Computed values

With RPBE, we obtain for marcasite-type RuAs2 (Pnnm) a calculated energy gap of 0.45 eV. When it is measured, the band gap is 0.8 eV.
With HSE06@PBE, we obtain for Ruddlesden-Popper Sr2HfO4 a calculated energy gap of 5.52 eV.
Calculations on a sheet of Sb2S3 (in-plane ε_xx = ε_yy = -1%) with PW91 yield a calculated energy gap of 1.42 eV.
Calculations on HfAl3 (Pm-3m) (with the lattice vectors of HfRh3) with LDA yield a calculated energy gap of 0.00 eV. In experiments on unstrained HfAl3 (I4/mmm), the band gap is 0 eV (metallic, no gap).